First-principles data

At the SOGGA level, ScRu<sub>3</sub>C (Pm-3m, #221) shows a calculated band gap E<sub>g</sub> of 0.00 eV. According to HSE, Ru<sub>2</sub>CuNi (P4mm, #99) (on the lattice of Ru2PtNi) has a calculated band gap E<sub>g</sub> of 0.00 eV. According to r2SCANh, LiTlSSe (Cc, #9) has a calculated band gap E<sub>g</sub> of 1.85 eV. According to GGA-PBEsol, ordered In<sub>0.6</sub>Al<sub>0.4</sub>P<sub>0.6</sub>Sb<sub>0.4</sub> (R3m, #160) (on the lattice of In3Al2P3As2) has a calculated band gap E<sub>g</sub> of 0.00 eV. At the vdW-DF-cx level, Bi<sub>2</sub>GeO<sub>5</sub> (Cmc2<sub>1</sub>, #36) (+1.5% biaxial strain in the (100) plane) shows a calculated band gap E<sub>g</sub> of 2.40 eV. When Bi2GeO5 (orthorhombic, Cmc21) is measured, the optical gap is 3.35 eV (powder, nanostructure, from absorption edge near 370 nm, nanosheet microflowers, UV-vis diffuse reflectance). At the HSEsol level, SnHfSi<sub>2</sub>O<sub>8</sub> (Cmmm, #65) (on the lattice of SnGeSi2O8) shows a calculated band gap E<sub>g</sub> of 5.40 eV. According to PBEsol+SOC, BaAuGe (P-6m2, #187) has a calculated band gap E<sub>g</sub> of 0.00 eV. At the r2SCAN+D3(BJ)-ATM level, CaI<sub>2</sub> (P-62m, #189) shows a calculated band gap E<sub>g</sub> of 3.27 eV. Experimentally, CaI2 (P-3m1) has a band gap of 6.0 eV.